DFT results

Y3TaO7 (Cmcm), at 16 GPa / optB88-vdW / hole effective mass (harmonic mean over directions) 1.868 m_0
SrPbTi2O6 (#123), (001) biaxial strain, ε = -1% / DFT (PBEsol) / energy difference ΔE with respect to the unstrained lattice 3.106 meV atom⁻¹ / avg. in-plane stress (+ = tension) -3.910 GPa
Rb3ZnCl5 (I4/mcm) / PET-OMat-S (machine-learned potential) (remark: without LO-TO splitting) / highest-frequency Γ mode without LO–TO splitting 289 cm^-1
InB2N3 (#194) / DFT (PBE) / D(E) averaged from about 0.4 eV below to about 0.4 eV above EF 0.114 states/eV per atom